Calculations on the reaction AlCl3* → AlCl3(g) at the added Al atom (originally bonded to 5 F) on α-AlF3(01-12) with one added AlF3 unit (1.92 nm² cell) with r2SCAN+rVV10 (remark: not checked against measurements; a state may be metastable) yield a desorption energy of the etch product of 2.88 eV.